Ti2Ru3RhAl2 (P4/mmm), -1% biaxial strain in the (001) plane; DFT-PBE; mean density of states in a window of roughly ±0.2 eV centred on EF 0.337 states/eV per atom; energy relative to the unstrained structure 4.245 meV per atom; direction-averaged in-plane stress σip (positive for tension) -4.303 GPa